Computed values

DD-PBE0 on HSE06 geometries run on monoclinic HfO2 (P2_1/c), (O_{i}–Zr_{Hf}) defect complex, charge +1, spin 1/2, about C1 symmetry, nucleus: Hf with 8 O at 2.04 to 2.78 Å, 2.78 Å from the atom with the most spin (remark: this charge is never the stable one; the isotropic part lacks core polarization) finished: isotropic hyperfine coupling constant of ¹⁷⁷Hf = 4.90 MHz, axial part (A∥ − A_iso)/2 of the ¹⁷⁷Hf hyperfine tensor = 1.85 MHz
DD-PBE0 on HSE06 geometries run on ordered Hf0.5Zr0.5O2 (Pc), (H_{i}–La_{Zr}) defect complex, polar orthorhombic phase, Hf and Zr in alternate (001) planes, charge +1, spin 1/2, about C1 symmetry, nucleus: Hf with 7 O at 2.02 to 2.34 Å, 2.08 Å from the atom with the most spin (remark: a lower, rearranged state exists; the isotropic part lacks core polarization) finished: isotropic hyperfine coupling constant of ¹⁷⁷Hf = -23.0 MHz, axial part (A∥ − A_iso)/2 of the ¹⁷⁷Hf hyperfine tensor = -0.95 MHz